{"compound": "zinc-blende AlP(110) surface", "system": "7.8 Å thin film", "method": "TPSS", "VBM depth below vacuum [eV]": 5.85}
{"compound": "Al2GaPAs2(11-20) surface", "space_group": "P3m1, #156", "system": "7.9 Å thin film", "method": "r2SCAN", "VBM depth below vacuum [eV]": 5.63}
{"compound": "HfSe2", "system": "sheet", "method": "LDA", "VBM depth below vacuum [eV]": 5.62}
{"compound": "lithium aluminum sulfide LiAlS2", "space_group": "R3m, #160", "system": "(11-20) surface plane, 7.5 Å thin film", "method": "PBEsol", "VBM depth below vacuum [eV]": 6.11}